Simulation summary

Within LAK on r2SCAN geometries, an O atom (bonded to 2 In and 1 Ga at 1.83 to 2.14 Å) in amorphous InGaZnO_x (In/Ga/Zn molar ratio 3/2/1) (pristine, quenched model 7) (remark: such values missed their lab check; a learned potential made the glass) is found to have an oxygen-17 quadrupolar coupling C_Q of 4.91 MHz. Lanthanum-site vanadium in A-lanthanum(III) oxide (total spin moment of 3 μB in the -1 charge state and 4 μB in the -2 charge state, with a metastable structure in the -1 charge state) was studied in HSE06 (remark: it has rearranged away from the named sites; such barriers missed their lab check, and real ones can be far lower), where its classical electron-capture energy barrier from the crossing of the configuration-coordinate curves, initial charge -1 equals 0.07 eV and its Marcus activation energy for electron capture by the defect in charge state -1 equals 0.07 eV. Within DD-r2SCAN, S_N-Ti_Al in aluminum nitride (global-minimum configuration found for each charge state) (remark: not checked against measurements) is found to have a V_rel (q = 0) of 17.5 Å^3, a formation energy sensitivity to equibiaxial tensile strain in the (001) plane for the defect with charge 0, ∂E_form/∂ε of -421 meV/% and a dE_f/dε (uniaxial stress ∥ [100], tensile ε > 0, q = 0) of -150 meV/%. In–As bond cleavage in In(OH)₂(H₂O)-AsH₂ (a cluster model of InAs) by HF in aqueous solution (microsolvated with 1 extra explicit H₂O, c(etchant) = 1 mol L⁻¹, new group adds to the metal first) was studied in r2SCAN-D4/SMD//B3LYP-D4 (remark: this method missed its lab check; the change with temperature is unreliable; the metal has fewer neighbors than in many solids, so may react far more easily than its film; the metal may hold too few waters; ωB97M-V's barriers on metals are below measured ones), where its log10 k (Eyring, per bond, k in s⁻¹, 80 °C, 1 M etchant) equals -1.0. Within PBEsol on HSE06 geometries, F on O's site next to N on O's site in ZrSiO4 (space group I41/amd) (charge -1, spin 1/2, about Cs symmetry, nucleus: Si with 4 O at 1.61 to 1.63 Å, 3.67 Å from the atom with the most spin, mean of 2 alike) (remark: this charge is never the stable one; the isotropic part lacks core polarization) is found to have an isotropic hyperfine constant a(²⁹Si) of -0.63 MHz and an anisotropic HF interaction constant b for ²⁹Si (defined by A∥ = a + 2b) of -0.73 MHz. A Si atom (bonded to 4 F, and to 2 O of the surface) of intact adsorbed SiF4 on hydroxylated monoclinic ZrO2(-111), with 4.5 bridging OH per nm² (coverage 0.75 per nm²) was studied in r2SCAN+rVV10 (remark: a bond of the surface opens), where its shortest Si-F bond distance equals 1.62 Å, its longest Si-F bond distance equals 1.77 Å, its minimum adsorbate–substrate bond length d(Si–O) equals 1.78 Å, its largest Si(adsorbate)–O(surface) bond distance equals 1.80 Å and its Δz above the uppermost heavy atom of the adsorbate-free surface equals 0.8 Å. Within RPBE on r2SCAN geometries, a recoiling Al atom in aluminum trifluoride (176-atom α-AlF₃ supercell at 0 K, 6-fold F-coordinated recoil atom, v ∥ [1 -0.14 -0.86 -0.18], 22° to the nearest bond, b = 0.5 Å for the F atom 4.1 Å ahead, one trajectory, T_recoil = 56.3 eV) (remark: not checked against measurements) is found to have a highest potential energy of any trajectory frame, referenced to the ideal crystal of 35.14 eV. A free-standing 1.75 nm thick (112) film of NbP (space group I41md) (16 atomic layers, unlike faces with the top one Nb-terminated, 300 K, current along [1-10]) was studied in PBEsol on rescaled r2SCAN geometries (remark: not checked against measurements; functionals differ widely on its moments), where its Sharvin conductance per unit width with EF shifted by -0.2 eV equals 3.88 G₀/nm, its Sharvin conductance per unit width with EF shifted by -0.1 eV equals 3.67 G₀/nm, its Sharvin conductance per unit width with EF shifted by +0.1 eV equals 3.82 G₀/nm and its Sharvin conductance per unit width with EF shifted by +0.2 eV equals 4.41 G₀/nm. The Vac_B defect in cubic boron nitride (net spin moment: 3 μB for charge 0, 2 μB for charge -1) was studied in DD-r2SCAN (remark: such values missed their lab check), where its luminescence band width at 0 K for capture of an electron by the defect with charge 0 equals 0.62 eV and its 0 K emission peak width (FWHM) for capture of a VBM hole by the -1 charge state equals 0.59 eV. Within B3LYP-D4/C-PCM, the intermediate in the aqueous cleavage of the Si-N bond of Si(OH)3-NHSi(OH)3 (a cluster model of silicon nitride) by HF with H3PO4 (3 further explicit waters, etchant at 1 mol/L, its parts already together, associative path; at this point: adduct) is found to have an internuclear distance of the scissile Si–N bond to the leaving group of 2.028 Å, a Si-F bond length (entering group) of 1.747 Å and a ∠(new bond, bond to LG) of 174 deg. The band of the O-H stretch of OH bonded to Hf (one mode per cell) at the reacting site before the step O-H* + MoF6 → O-MoF5* + HF on hydroxyl-terminated monoclinic HfO₂(1̄11) with 2.3 terminal and 2.3 bridged OH per nm² (cell area 1.3 nm²) was studied in rev-vdW-DF2 (remark: other bonds also changed, which the equation doesn't show), where its average length of the bonds undergoing the stretching vibration equals 0.972 Å. O migration by the interstitial mechanism in Nb2N (space group P-31m) (at the highest saddle for diffusion within the (001) plane, O next to 4 Nb) was studied in r²SCAN (remark: rough, from a coarse k-mesh), where its relaxation volume ΔV_rel equals 6.5 Å^3. Within HSE06 ΔSCF on r2SCAN+rVV10 geometries, a C atom (bonded to 3 H and Si; one of 3 alike) of intact adsorbed SiMe3(NMe2) on bare zinc-blende ZnS(110) (surface concentration Γ = 0.82 nm⁻²) (remark: its lab check passed, but had no case like this) is found to have a C 1s BE (vs. E_vac of the adsorbate-free surface, one-point calibration to experiment) of 289.80 eV. Within rev-vdW-DF2//r2SCAN+rVV10, the reaction H2Se(g) → SeH* + H* (dissociative adsorption) at the two atoms of one dimer (bare As and bare As) on β phase of the clean GaAs(001)-c(4×4) surface (dimer at the centre of its block, simulation cell of 1.28 nm²) (remark: r2SCAN+rVV10 missed its lab check on barriers) is found to have a ΔE‡ (from the adsorbed state) of 0.95 eV, an ETS − E(separated reactants) of 0.74 eV, a reverse reaction barrier of 0.18 eV and an overall energy barrier (largest rise from any state to a later one) of 0.95 eV. Within RPBE//rev-vdW-DF2, Mo(CH₃NCH₂)* dissociation to Mo* + CH₃NCH₂* over Si-terminated Mo₅Si₃(110) is found to have an activation energy (Ea) relative to the adsorbed reactant state of 1.52 eV. the gas-phase dissociative ionization e⁻ + GaH(NMe2)2 → GaH(NMe2) + NMe2⁺ (rearranged) + 2 e⁻ was studied in ωB97M-V//ωB97X-D3(BJ) (remark: not checked against measurements), where its thermodynamic energy threshold E_thr at 0 K equals 8.94 eV. Within RPBE//rev-vdW-DF2, the reaction 2 NiCp2(g) + 3 AlI3(g) + 13/2 H2(g) → Ni2Al3(s) + 4 CpH(g) + 9 HI(g) (remark: this method missed its lab check, putting depositions too far uphill) is found to have a ZPE-uncorrected reaction energy (electronic energies only) of 3.15 eV, a Gibbs reaction energy at 200 °C, all gases at 1 bar each of 2.06 eV, a Gibbs reaction energy at 300 °C, all gases at 1 bar each of 1.82 eV and a Gibbs reaction energy at 400 °C, all gases at 1 bar each of 1.59 eV. gaseous Ru(CO)4(py) (name: tetracarbonyl(pyridine)ruthenium) was studied in ωB97M-V without VV10//ωB97X-D3(BJ) (remark: not checked against measurements), where its mean static electronic polarisability equals 24.4 Å^3. Within r2SCAN on HSE06 geometries, Fᵢ-Oᵢ in zinc blende Si₀.₅Ge₀.₅ (space group F4̄3m) (an ordered alloy, charge 0, spin 1/2, about Cs symmetry, nucleus: Si with 1 O at 1.62 Å, 1 F at 1.69 Å and 2 Ge at 2.37 Å, 2.85 Å from the atom with the most spin) (remark: this charge is never the stable one; sensitive to the k-mesh) is found to have a ∫(ρ↑ − ρ↓) dV over the atom's Voronoi cell of 0.073 electrons. Within r2SCAN with HSE06 band edges, the Au_In defect in ordered In₀.₂₅Al₀.₇₅As (space group P4̄3m) (alloy with an ordered atomic arrangement) (remark: spin-orbit coupling matters here, and is left out; less sure for a partly filled d or f shell; a lower state may be missing) is found to have a (+1/0) thermodynamic transition level above the valence band edge of 0.37 eV, a (+1/0) thermodynamic transition level below the conduction band edge of 1.78 eV, a (0/−1) thermodynamic transition level above the valence band edge of 0.71 eV and a (0/−1) thermodynamic transition level below the conduction band edge of 1.44 eV. Within r²SCAN, an In atom (neighbours O at 2.07, 2.08 and 2.09 Å; H at 1.71 Å; nearest metal Zn at 3.05 Å; 1.71 Å from the defect) at an O vacancy holding one H (charge -1; as H on metal; the missing O was bonded to 3 In and 1 Ga; nearest metals Ga at 1.6 Å, In at 1.8 Å, In at 2.3 Å, In at 2.7 Å and In at 3.4 Å) in amorphous InGaZnO_x (In/Ga/Zn molar ratio 3/1/1) (remark: such values missed their lab check, which had only other elements; a learned potential made the glass; metals trap two of the electrons, and in HSE06 such forms are almost never as stable as charge +1) is found to have a ¹¹⁵In quadrupole coupling C_Q (eQV_zz/h) of -282 MHz and a η (EFG) of 0.19. An O atom (bonded to 4 In at 2.15 to 2.20 Å) in a-InZnO (In:Zn = 5:1) (pristine, quenched model 7) was studied in LAK on r2SCAN geometries (remark: such values missed their lab check; a learned potential made the glass; the sign means little, as η is near 1), where its oxygen-17 quadrupolar coupling C_Q equals 1.92 MHz. The etch step (*O)2Si(CH3)2 + H2O(g) → (*O)2Si(CH3)(OH) + CH4(g) (H2O replacing CH3) on amorphous SiO2 with 4.1 Si-CH3 per nm² (at the Si that starts bonded to O at 1.64, O at 1.65, C at 1.84 and C at 1.85 Å, whose 1.85 Å bond breaks, 1.45 nm² cell) was studied in RPBE//r2SCAN+rVV10 (remark: r2SCAN+rVV10 missed its lab check on barriers; may include the release of crowding strain; one patch of a glass that a learned potential made; one site of one small amorphous model), where its barrier height ΔE‡ above the adsorbed pre-reaction complex equals 2.30 eV. Within HSE06, barium-site vanadium in rhombohedral barium titanium oxide (space group R3m) (remark: this charge state isn't settled) is found to have a r_min(V–O), charge state q = +3 of 1.77 Å, an off-center distance of the V dopant, charge state +3 of 1.17 Å, a r_min(V–O), charge state q = +2 of 1.83 Å, an off-center distance of the V dopant, charge state +2 of 1.24 Å, a r_min(V–O), charge state q = +1 of 1.95 Å and an off-center distance of the V dopant, charge state +1 of 1.14 Å. polar orthorhombic (Pca21) ZrO2 with La on 3.12% of the cation sites and H on 1.56% of the anion sites (stress-free, one quasi-random Zr31LaO63H cell) was studied in r2SCAN+rVV10, where its mean BEC of La equals 4.20 e, its mean BEC of Zr equals 5.36 e, its mean BEC of O equals -2.69 e and its mean BEC of H equals -0.95 e. A free-standing 1.76 nm thick (100) film of tantalum mononitride (space group Fm3̄m) (8-atomic-layer film with current flowing along [011] at 300 K) was studied in r²SCAN (remark: not checked against measurements), where its ballistic conductance normalised to width equals 26.8 G₀/nm, its specific ballistic conductance Gb/A equals 1.18 ×10¹⁵ S/m², its ballistic conductance per area normalized to the bulk value equals 0.717 and its CRTA conductivity divided by the bulk value at identical τ equals 0.571. Within r2SCAN+rVV10, the reaction O-H* + O-SiH(NMe2)2* → (O)2SiH(NMe2)* + HNMe2 (later ligand exchange; following O-H* + SiH(NMe2)3 → O-SiH(NMe2)2* + HNMe2; the grafted Si is bonded to one O of the surface) on Si(100)-(2×1), with one OH and one H on each dimer, and every OH on the same side of the row (1.18 nm² cell) (remark: so low a frequency is only rough) is found to have a lower bound on the imaginary frequency of the transition state of 134 cm⁻¹. near-interface Ga vacancy in a pseudomorphic Al₀.₂₅Ga₀.₇₅N/GaN(0001) heterostructure (4.2 Å into the Al0.25Ga0.75N from interface 1, the Ga face, (0001), of GaN against Al0.25Ga0.75N, at a site bonded to 4 N, Fermi level at the VBM of GaN, against α-Ga) was studied in HISS (remark: one site in one model; a hybrid's energy for a metal is a doubtful reference; not checked against measurements), where its E_f (q = 0) equals 8.12 eV, its E_f (q = -1) equals 9.80 eV, its E_f (q = -2) equals 12.00 eV and its E_f (q = -3) equals 14.67 eV. a wurtzite-phase Al₀.₆₇Sc₀.₃₃N(0001) layer between two platinum (111) contacts held at the same potential (8 cation planes thick, ordered alloy with zigzag chains of the rarer cation, fcc Pt strained to fit the film, abrupt single-domain model, with Ta in place of the metal of the electrode's first plane at its top interface, polarized toward the top interface, at the interface that the polarization points away from) was studied in r2SCAN+rVV10 (remark: not checked against measurements; an electrode reconstructed), where its areal density of Al(film)–Pt(electrode) contacts equals 21.7 per nm², its shortest Al(film)–Pt(electrode) distance equals 3.01 Å and its average length of interfacial contacts between Al atoms of the film and Pt atoms of the electrode equals 3.04 Å. O-site vacancy in amorphous quaternary In–Ga–Zn–O, In:Ga:Zn = 1:2:1 (site-averaged value) was studied in DD-PBE0 + transition-state theory with r2SCAN prefactors (remark: a learned potential made the glass; not checked against measurements; in r2SCAN it would probably ionise first at most sites; a larger cell would probably lower r2SCAN's barrier at most sites), where its log10 of the vacancy hop rate (s⁻¹), lowest-barrier hop, charge state 0, 100 °C equals -11.7, its log10 of the vacancy hop rate (s⁻¹), lowest-barrier hop, charge state 0, 250 °C equals -4.4 and its log10 of the vacancy hop rate (s⁻¹), lowest-barrier hop, charge state 0, 400 °C equals -0.3. the reaction Cu(hfac)(cod)* → Cu(hfac)* + cod* on Al-terminated θ-CuAl2(001) precovered with 3.8 CH3 per nm² (1.83 nm² cell, cod: 1,5-cyclooctadiene, hfac: hexafluoroacetylacetonate) was studied in rev-vdW-DF2 (remark: the saddle has no imaginary mode on a rigid slab; the surface itself rearranges; the search may have missed a lower arrangement of the layer; further bonds break past the saddle), where its Cu-C separation at the saddle point for the dissociating bond equals 4.13 Å, its net charge on the adsorbate at the saddle point (Bader partitioning) equals -2.77 e and its ΔE_ZPE‡ for the forward reaction equals -0.04 eV. The Ca_C defect in diamond (carbon) (charge state +2, 2 unpaired electrons, free-carrier scattering neglected, defect concentration 1 × 10²⁰ cm⁻³) was studied in r2SCAN + T-matrix and Boltzmann transport (remark: this method missed its lab check on dopants that give free carriers; leaves out scattering by the defect's spin or reorientation; may not be converged in the phonon mesh; rough, as its spin state depends on the k-points), where its κL (300 K, defect mass perturbation only) equals 807 W m⁻¹ K⁻¹ and its κL (300 K, defect IFC perturbation only) equals 489 W m⁻¹ K⁻¹.